Calculated properties

Formula; Symmetry; Theory; Result
YCo2Ga; Pmma; r²SCAN; "N_4d(EF) of Y in states/(eV·Y atom) 0.49; N_3d(EF) of Co in states/(eV·Co atom) 0.74; N_4s(EF) of Ga in states/(eV·Ga atom) 0.040; N_4p(EF) of Ga in states/(eV·Ga atom) 0.30"
TaPtSi; Pnma; r²SCAN; "N_5d(EF) of Ta in states/(eV·Ta atom) 0.82; N_5d(EF) of Pt in states/(eV·Pt atom) 0.35; N_3p(EF) of Si in states/(eV·Si atom) 0.17"